Simulation summary

The band of the rock of CH3 bonded to Al (mixed with the Al-C stretch of CH3 bonded to Al; 2 modes per cell) at the reacting site before the step Cl* + AlMe2* → AlMe2Cl (earlier: AlMe2Cl monomer dissociates at its bond to Cl) on clean Rh(111) (A<sub>cell</sub> = 1.0 nm²) was studied in r2SCAN+rVV10 (remark: not checked against measurements), where its surface-normal component of the infrared intensity per cell equals 1.0 km/mol.

Within rev-vdW-DF2, the band of the Al-O stretch of OH bonded to two Al and Ru (one mode per cell) at the reacting site after the step Ru(chd)(CO)3 → Ru(chd)(CO)2* + CO (chd = 1,3-cyclohexadiene) on hydroxylated alpha-Al<sub>2</sub>O<sub>3</sub> (0001) carrying 15.3 × 10¹⁴ bridging OH/cm² (A<sub>cell</sub> = 1.4 nm²) (remark: not checked against measurements; the product may have lower forms; less sure, as it couples to atoms that were held) is found to have a surface-normal component of the infrared intensity per cell of 6.4 km/mol.

Within r2SCAN+rVV10, the band of the symmetric N-H stretch of NH2 bonded to Hf (2 modes per cell) at the reacting site after the step N-Hf(NH2)(NEtMe)2* + NH3 → N-Hf(NH2)2(NEtMe)* + HNEtMe (earlier: Hf(NEtMe)4 binds at N-H and loses NEtMe as HNEtMe, then NH3 replaces the grafted group's NEtMe with NH2, releasing HNEtMe) on β-Si<sub>3</sub>N<sub>4</sub>(0001) functionalized with NH<sub>2</sub> at 6.0/nm² and NH at 6.0/nm² (A<sub>cell</sub> = 1.5 nm²) (remark: not checked against measurements; the product may have lower forms) is found to have a surface-normal component of the infrared intensity per cell of 3.0 km/mol.

Within PBEsol, the band of the torsion of CH3 bonded to N (mixed with the skeletal bend at Si bonded to two C, N and O; rock of CH3 bonded to Si; the highest in wavenumber of 3 such; one mode per cell) at the reacting site after the step SiMe2(NMe2)2 → SiMe2(NMe2)* + NMe2* on adsorbate-free (-111) face of monoclinic-phase HfO<sub>2</sub> (A<sub>cell</sub> = 1.3 nm²) (remark: not checked against measurements; the product may have lower forms; rough, from few k-points) is found to have an in-plane infrared intensity I<sub>x</sub> + I<sub>y</sub> per cell of 2.8 km/mol.

The band of the rock of SiH3 bonded to Ge (2 modes per cell) at the reacting site before the step SiH3* → SiH* + H2(g) (at two bonded surface atoms (Ge-SiH3 and Ge-H)) on otherwise H-covered Si(110) (1.3 nm² cell) was studied in r2SCAN+rVV10 (remark: not checked against measurements), where its surface-normal component of the infrared intensity per cell equals 1.9 km/mol.

Within PBEsol, the band of the O-H stretch of hydrogen-bonded OH bonded to Si (the lower in wavenumber of 2 such; 2 modes per cell) at the reacting site before the step O-H* + SiMe3(NMe2) → O-SiMe3* + HNMe2 on α-quartz SiO<sub>2</sub>(0001) with a geminal silanol density of 9.7 nm⁻² (A<sub>cell</sub> = 1.4 nm²) (remark: not checked against measurements) is found to have a surface-normal component of the infrared intensity per cell of 7.4 km/mol.

Within r2SCAN+rVV10, the band of the umbrella of CH3 bonded to C (mixed with the antisymmetric deformation of CH3 bonded to C; the higher in wavenumber of 2 such; one mode per cell) at the reacting site after the step ZnEt2 → ZnEt* + Et* on bare Mo(110) (1.1 nm² cell) (remark: not checked against measurements; the product may have lower forms) is found to have a surface-normal component of the infrared intensity per cell of 2.3 km/mol.

The band of the umbrella of CH3 bonded to Al (one mode per cell) at the reacting site before the step AlMe2* → AlMe* + Me* (earlier: AlMe3 monomer dissociates at its bond to Me) on clean Ru(0001) (A<sub>cell</sub> = 1.0 nm²) was studied in PBEsol (remark: not checked against measurements; one Me had left the Al atom beforehand, which the equation doesn't show; other bonds also changed, which the equation doesn't show), where its surface-normal component of the infrared intensity per cell equals 9.6 km/mol.

The band of the symmetric C-H stretch of CH3 bonded to Ga (one mode per cell) at the reacting site before the step AlMe2* → AlMe* + Me* (earlier: AlMe3 monomer dissociates at its bond to Me) on clean amorphous InGaZnO<sub>4</sub> surface (A<sub>cell</sub> = 1.2 nm²) was studied in PBEsol (remark: not checked against measurements; one small patch, and a learned potential made the glass), where its surface-normal component of the infrared intensity per cell equals 0.7 km/mol.

Within PBEsol, the band of the La-F stretch of F bonded to three La (mixed with the symmetric La-F stretch of F bonded to two La; antisymmetric La-F stretch of F bonded to three La; one mode per cell) on fluorinated hexagonal La2O3(0001), with 15.0 F per nm² (A<sub>cell</sub> = 1.2 nm²) (remark: not checked against measurements; one of several forms of this termination; less sure, as it couples to atoms that were held; rough, from few k-points) is found to have an in-plane infrared intensity I<sub>x</sub> + I<sub>y</sub> per cell of 200 km/mol.

Within PBEsol, the band of the symmetric Al-Mo stretch of Mo bonded to four Al and four Cl (mixed with the motion of the slab's own bonds; Al-Cl stretch of Cl bonded to Al and Mo; one mode per cell) at the reacting site before the step MoCl4* → MoCl3* + Cl* (earlier: MoCl5 dissociates at its bond to Cl) on clean Al(111) (A<sub>cell</sub> = 1.1 nm²) (remark: not checked against measurements) is found to have a surface-normal component of the infrared intensity per cell of 0.1 km/mol.

Within PBEsol, the band of the Ti-O stretch of O bonded to Mo and Ti (the lower in wavenumber of 2 such; one mode per cell) at the reacting site after the step MoO2Cl2 → MoO2Cl* + Cl* on TiN(100), clean surface (A<sub>cell</sub> = 1.2 nm²) (remark: not checked against measurements; the product may have lower forms) is found to have a surface-normal component of the infrared intensity per cell of 0.1 km/mol.

Within r2SCAN+rVV10, the band of the bend of NH bonded to C and two Cu (the highest in wavenumber of 4 such; one mode per cell) at the reacting site after the step aniline → NHPh* + H* (aniline dissociates at a bond to H) on clean Cu(111) (A<sub>cell</sub> = 0.9 nm²) (remark: not checked against measurements; the product may have lower forms) is found to have a surface-normal component of the infrared intensity per cell of 7.2 km/mol.

The band of the bend of GeH bonded to Ge and two Si (2 modes per cell) at the reacting site after the step Si-H* + Hf(NEtMe)4 → Si-Hf(NEtMe)3* + HNEtMe on Si<sub>0.5</sub>Ge<sub>0.5</sub>(100)-(2×1) at 1 ML H coverage (one H on each dimer atom) (A<sub>cell</sub> = 1.2 nm²) was studied in r2SCAN+rVV10 (remark: not checked against measurements; one random arrangement of the alloy; the product may have lower forms), where its surface-normal component of the infrared intensity per cell equals 0.1 km/mol.

Within rev-vdW-DF2, the band of the symmetric C-H stretch of CH3 bonded to N (2 modes per cell) at the reacting site after the step SiMe3(NMe2) → SiMe3* + NMe2* on GaN(10-10), clean surface (A<sub>cell</sub> = 1.0 nm²) (remark: not checked against measurements; the product may have lower forms) is found to have a surface-normal component of the infrared intensity per cell of 29 km/mol.

Within PBEsol, the band of the In-O stretch of O bonded to In and Mo (2 modes per cell) at the reacting site after the step MoO2Cl2 → MoO2Cl* + Cl* on bare bixbyite In<sub>2</sub>O<sub>3</sub>(111) (A<sub>cell</sub> = 1.8 nm²) (remark: not checked against measurements; other bonds also changed, which the equation doesn't show; the product may have lower forms; less sure, as it couples to atoms that were held) is found to have a surface-normal component of the infrared intensity per cell of 15 km/mol.

Within rev-vdW-DF2, the band of the symmetric N-H stretch of weakly hydrogen-bonded NH2 bonded to Hf (one mode per cell) at the reacting site before the step N-H* + N-Hf(NH2)3* → (N)2Hf(NH2)2* + NH3 (earlier: HfCl4 binds at N-H and loses Cl as HCl, then NH3 replaces the grafted group's Cl with NH2, releasing HCl (three times)) on AlN(10-10) passivated with one NH<sub>2</sub> group on every outermost Al and one H atom on every outermost N (A<sub>cell</sub> = 0.9 nm²) (remark: not checked against measurements) is found to have a surface-normal component of the infrared intensity per cell of 0.1 km/mol.

The band of the antisymmetric deformation of CH3 bonded to Si (2 modes per cell) at the reacting site after the step SiMe3(NMe2) → SiMe3* + NMe2* on clean W(110) (A<sub>cell</sub> = 1.1 nm²) was studied in rev-vdW-DF2 (remark: not checked against measurements; the product may have lower forms), where its surface-normal component of the infrared intensity per cell equals 0.2 km/mol.

Within PBEsol, the band of the rock of CH3 bonded to Si (the highest in wavenumber of 3 such; 3 modes per cell) at the reacting site after the step O-H* + SiMe3(NMe2) → O-SiMe3* + HNMe2 on hydroxylated bixbyite Y2O3(111), with 3.1 bridging OH per nm² (1.9 nm² cell) (remark: not checked against measurements; the product may have lower forms) is found to have a surface-normal component of the infrared intensity per cell of 14 km/mol.

Within PBEsol, the band of the C-H stretch of CH3 bonded to N (3 modes per cell) at the reacting site after the step C-H* + Hf(NMe2)4 → C-Hf(NMe2)3* + HNMe2 on diamond(111), with one H on each top C atom (0.9 nm² cell) (remark: not checked against measurements; the product may have lower forms) is found to have a surface-normal component of the infrared intensity per cell of 0.3 km/mol.